DFT results

rutile tin dioxide, H–Ga complex (H(i)–Ga(Sn)), charge +1, spin 1/2, about C1 symmetry, nucleus: Sn with 6 O at 2.06 to 2.07 Å, 4.77 Å from the atom with the most spin
functional: HSE06
remark: the isotropic part lacks core polarization
isotropic ¹¹⁹Sn hyperfine coupling constant A_iso: 14.0 MHz
A_dip(¹¹⁹Sn) (A∥ = A_iso + 2A_dip): -0.82 MHz